With DFT-PBE, we obtain for a (0001) film of AgCu3O2 (about 12 Å thick (on the ordered crystal's own axes)) (remark: doubtful) a vertical distance between the top and bottom atoms of 11.27 angstrom.